Calculations on tetragonal nickel fluoride (110) covered by cubic ScPt (110) with r²SCAN+rVV10 with HSE06 band edges (remark: this method failed a lab check: a barrier's change between two metals on one substrate) yield a Schottky barrier Φn of 2.25 eV and a Schottky barrier Φp of 3.74 eV.
Calculations on a bilayer with MoxW1−xS2 (x = 0.5) on top of tungsten ditelluride with HSE06 with r²SCAN's spin-orbit shift yield a calculated band gap Eg of WTe2 of 1.14 eV and a calculated band gap Eg of Mo0.5W0.5S2 of 2.05 eV.
Calculations on monolayer PdSe2 on Pt(111) with r²SCAN+rVV10 (remark: the sheet didn't stay whole) yield a rigid work of separation of 1.75 J/m^2, a vertical separation dz at the interface of 2.20 Å, a contact work function of 5.85 eV and a change in E_vac after adding the 2D layer of -0.755 eV.
With r²SCAN+rVV10, we obtain for the cubic zinc selenide (110)/scheelite-type SrZnF4 (001) interface, fit 2 an interface separation energy of 0.567 J/m^2, a shortest film–substrate distance of 2.06 Å and a dipole-induced potential shift at the interface of 0.130 eV.
With r²SCAN, we obtain for hafnium titanium nitride (Hf2Ti2N3) (C2/m) a mean atomic volume of 12.0 A^3/atom.
With r²SCAN+rVV10 with HSE06 band edges, we obtain for cubic zinc sulfide (110) on top of rhombohedral NaHoS2 (0001), fit 4 (remark: 4f levels left out) a valence band offset Ev(ZnS) − Ev(NaHoS2) of -2.55 eV and a conduction band offset Ec(ZnS) − Ec(NaHoS2) of -2.25 eV.
Calculations on the orthorhombic IrGe (101)/rock-salt lithium iodide (111) interface with r²SCAN+rVV10 (remark: this method failed a lab check: work of separation) yield an interface separation energy of 0.674 J/m^2.
Calculations on the junction between AlxGa1−xAs (x = 0.6875) and GaAs1−xSbx (x = 0.1875), coherently strained to (001)-oriented Al0.5625Ga0.4375As with HSE06 + spin-orbit coupling yield a conduction band offset Ec(GaAs0.8125Sb0.1875) − Ec(Al0.6875Ga0.3125As) of -0.278 eV, a valence band offset Ev(Al0.6875Ga0.3125As) − Ev(GaAs0.8125Sb0.1875) of -0.705 eV, a calculated band gap Eg of Al0.6875Ga0.3125As of 1.97 eV and a calculated band gap Eg of GaAs0.8125Sb0.1875 of 0.984 eV.
With r²SCAN+rVV10 with HSE06 band edges, we obtain for a bilayer with cadmium bromide on top of In2Se3-down (remark: this method failed a lab check: barrier for holes) a valence band offset Ev(In2Se3-down) − Ev(CdBr2) of 2.41 eV.
With r²SCAN+U, we obtain for double perovskite Ba2NiMoO6 (Fm-3m) a crystallographic density Dx of 6.64 g/cc and a ΔE vs. competing phases of -23 meV/atom.
With r²SCAN+rVV10, we obtain for the cubic rubidium chloride (110)/rhombohedral NaTmS2 (10-14) interface an interface separation energy of 0.390 J/m^2, a shortest film–substrate distance of 2.80 Å and a dipole-induced potential shift at the interface of -1.26 eV.
Calculations on the rhombohedral germanium telluride (11-20)/A-type neodymium oxide (01-11) interface with r²SCAN+rVV10 yield an interface separation energy of 0.756 J/m^2, a shortest film–substrate distance of 1.85 Å and a dipole-induced potential shift at the interface of 1.10 eV.
Calculations on Tl(0001) on NaCl(001) (rock salt structure) with r²SCAN+rVV10 with HSE06 band edges yield a Schottky barrier Φn of 2.27 eV.
Calculations on wurtz-stannite Cu2HgSiS4 (110) covered by bcc tungsten (100) with r²SCAN+rVV10 with HSE06 band edges (remark: this method failed a lab check: a barrier's change between two metals on one substrate) yield a Schottky barrier Φn of 0.276 eV and a Schottky barrier Φp of 1.36 eV.
Calculations on trigonal Rb2PtC2 (10-10) on top of monoclinic bismuth vanadate (010) with r²SCAN+rVV10 with HSE06 band edges yield a valence band offset Ev(Rb2PtC2) − Ev(BiVO4) of 3.03 eV and a conduction band offset Ec(Rb2PtC2) − Ec(BiVO4) of 1.38 eV.
With r²SCAN+rVV10 with HSE06 band edges, we obtain for rhombohedral ZnPdF6 (01-12) on top of cubic zinc sulfide (110) a valence band offset Ev(ZnPdF6) − Ev(ZnS) of -2.73 eV and a conduction band offset Ec(ZnPdF6) − Ec(ZnS) of -2.23 eV.
With r²SCAN+rVV10, we obtain for a tantalum (110) contact to monolayer zirconium disulfide (remark: the sheet didn't stay whole) a rigid work of separation of 3.21 J/m^2, a vertical separation dz at the interface of 1.90 Å, a contact work function of 4.93 eV and a change in E_vac after adding the 2D layer of 0.186 eV.
Calculations on monolayer GaTe on NbS2 with r²SCAN+rVV10 with HSE06 band edges (remark: this method failed a lab check: a barrier's change between two contacts, against spectra) yield a Schottky barrier Φn of 1.76 eV and a Schottky barrier Φp of 0.362 eV.
With r²SCAN+rVV10, we obtain for the trigonal Mg3Nb6O11 (11-20)/cubic barium stannate (110) interface, fit 2 an interface separation energy of 2.69 J/m^2, a shortest film–substrate distance of 2.05 Å and a dipole-induced potential shift at the interface of -0.674 eV.
With r²SCAN+rVV10 with HSE06 band edges, we obtain for R3m InSe(0001) on P-1 In4Sn3O12(001) a valence band offset Ev(InSe) − Ev(In4Sn3O12) of 2.09 eV and a conduction band offset Ec(InSe) − Ec(In4Sn3O12) of 0.433 eV.
Calculations on rhombohedral KYS2 (0001) on top of cubic barium stannate (100), fit 3 with r²SCAN+rVV10 with HSE06 band edges yield a valence band offset Ev(KYS2) − Ev(BaSnO3) of 2.02 eV and a conduction band offset Ec(KYS2) − Ec(BaSnO3) of 2.69 eV.
With r²SCAN+rVV10, we obtain for I-4 Ni3P(110) on P213 FeSi(110) (remark: this method failed a lab check: work of separation) an interface separation energy of 2.96 J/m^2.
Calculations on the cubic Nb3Al2C (100)/hafnium oxide (010) [Pbca] interface with r²SCAN+rVV10 (remark: this method failed a lab check: work of separation) yield an interface separation energy of 2.48 J/m^2.
With r²SCAN+rVV10, we obtain for the fluorite calcium fluoride (111)/cubic potassium oxide (111) interface an interface separation energy of 0.185 J/m^2, a shortest film–substrate distance of 2.88 Å and a dipole-induced potential shift at the interface of -0.0588 eV.
With r²SCAN+rVV10, we obtain for the tetragonal CdZnTe2 (112) [zincblende (110)]/rhombohedral KSmS2 (10-14) interface an interface separation energy of 0.407 J/m^2, a shortest film–substrate distance of 2.60 Å and a dipole-induced potential shift at the interface of 0.996 eV.
Calculations on intermetallic V6Cr5Co (Immm) with r²SCAN+rVV10 yield a r2SCAN+rVV10 work of adhesion to MgO(001) of 1.40 J/m^2 and a r2SCAN+rVV10 wetting ratio with MgO(001) of 0.22.
Calculations on Pt2Si on Si(001), with segregated Mo with r²SCAN with HSE06 band edges (remark: this method failed a lab check: a barrier's change on adding atoms) yield a Schottky barrier Φn of 0.538 eV and a Schottky barrier Φp of 0.581 eV.
With r²SCAN+rVV10 with HSE06 band edges, we obtain for cubic cadmium selenide (110) covered by hexagonal palladium silicide (11-21) (remark: this method failed a lab check: a barrier's change between two metals on one substrate) a Schottky barrier Φn of 0.0400 eV and a Schottky barrier Φp of 1.35 eV.
With r²SCAN+rVV10 with HSE06 band edges, we obtain for I4/mmm RbAgO(100) on F-43m InP(110) a valence band offset Ev(RbAgO) − Ev(InP) of -0.754 eV and a conduction band offset Ec(RbAgO) − Ec(InP) of 0.745 eV.
With r²SCAN+rVV10 with HSE06 band edges, we obtain for P3121 GaPO4(10-12) on Pna21 BeSiN2(010) a valence band offset Ev(GaPO4) − Ev(BeSiN2) of -1.59 eV and a conduction band offset Ec(GaPO4) − Ec(BeSiN2) of -1.37 eV.
Calculations on cubic zinc sulfide (110) on top of trigonal barium antimonate (10-12), fit 3 with r²SCAN+rVV10 with HSE06 band edges yield a valence band offset Ev(ZnS) − Ev(BaSb2O6) of 2.61 eV and a conduction band offset Ec(ZnS) − Ec(BaSb2O6) of 1.15 eV.
Calculations on MgZnS2 (Pna21) with r²SCAN yield a shear modulus of 26 GPa and a Young's modulus of 70 GPa.